First-principles data

## ZrRu3B2 (P6/mmm)
DFT (LDA) results
remark: doubtful: it includes the strain energy of another functional's geometry
formation energy: -0.47 eV/atom

## Sr2SnS4 (Ama2), +1% uniaxial strain along [100]
DFT (r2SCAN) results
electron effective mass: 0.47 m_e

## chalcopyrite copper gallium selenide, (001)-plane biaxial strain: +3%, cell clamped out of plane
DFT-PBE results
lowest optical phonon at the zone centre (negative if imaginary): 63.30 cm⁻¹

## SnSi7C8 (Cm), P = 9 GPa
PET-OMat-S+D3(BJ) (machine-learned potential) results
volume: 10.5 Å³/atom

## FeVO3 (R3c)
DFT (r2SCAN) results
density of states within about 0.2 eV of the Fermi level: 0.886 states/eV per atom
spin polarisation near the Fermi level: 11.57 %
largest spin moment on one atom: 3.875 μB

## ZrTi2N3 (Immm), biaxial ε_∥ = +1%, (010) plane
PET-OMat-S (machine-learned potential) results
energy relative to the unstrained cell: 3.234 meV/atom
mean in-plane stress, positive in tension: 4.795 GPa

## Ta2IrCo5 (Amm2)
DFT (r2SCAN) results
remark: doubtful: it includes the strain energy of another functional's geometry
formation energy: -0.16 eV/atom

## GaSn (I-4m2)
DFT-PBEsol results
theoretical band gap: 0.00 eV

## LaIrGe3 (I4mm), at 4 GPa
DFT (LDA) results
density of states within about 0.2 eV of the Fermi level: 0.303 states/eV per atom

## 2H-molybdenum ditelluride
rev-vdW-DF2 results
shear modulus (Hill average): 30.98 GPa
Young's modulus (Hill average): 73.94 GPa
elastic constant C11: 125.5 GPa
elastic constant C12: 31.30 GPa
elastic constant C13: 12.15 GPa

## WHf3S4Te4 (P3m1), using the WMo3S4Te4 cell parameters
rVV10 results
mean distance to the nearest neighbour: 2.713 Å
mean distance from the Hf site to its 6 nearest neighbours: 2.793 Å

## 14H-silicon carbide, biaxial ε_∥ = +3%, (0001) plane
DFT-PBE results
remark: doubtful: the result may have an error that comes from the set-up or the analysis
electron effective mass: 0.45 m_e
experiment: unstrained SiC (phase not stated): electron mass 0.6 m_e (mean value)

## SnMoS4 (Cm), -4.5% biaxial strain in the (100) plane
revPBE results
density of states within about 0.2 eV of the Fermi level: 0.337 states/eV per atom

## dhcp aluminum, initial symmetry P63/mmc
DFT (r2SCAN) results
remark: doubtful
mean Fermi velocity: 13.77 10⁵ m/s

## HfZr2NbSi4 (Pmmm)
DFT-PBEsol results
density of states within about 0.2 eV of the Fermi level: 0.496 states/eV per atom

## Sr2TiRuO6 (I4/m), biaxial ε_∥ = -3%, (110) plane
DFT-PBEsol results
density of states within about 0.2 eV of the Fermi level: 0.550 states/eV per atom

## YLuAl2O6 (P-3m1)
DFT (LDA) results
theoretical smallest direct gap: 4.159 eV

## Cd2HgS2Se (P3m1), +1.6% biaxial strain in the (0001) plane
HSE06@PBE results
theoretical band gap: 0.95 eV

## C14 ZrMn2 (P63/mmc)
DFT-PBE results
magnetic moment: 0.45 μB/atom

## GeSi2O6 (C222)
DFT (LDA) results
electron effective mass: 0.54 m_e

## α-alane (AlH3)
DFT-PBEsol results
remark: doubtful
hole mass (harmonic mean over directions): 2.982 m_e

## TaMo3S8 (P-6m2), biaxial ε_∥ = +1.5%, (0001) plane
PBE+D3(BJ) results
volume: 18.1 Å³/atom

## TiSn3S4Te4 (R3m), biaxial ε_∥ = -2.4%, (0001) plane
DFT-PBEsol results
volume: 26.6 Å³/atom

## W2S3Se (Cm)
PBE+D3(BJ) results
lattice constant a: 12.42 Å
lattice constant b: 3.188 Å
lattice constant c: 11.03 Å
density: 8.349 g/cm³
mean distance to the nearest neighbour: 2.425 Å
β of the conventional cell: 98.31 °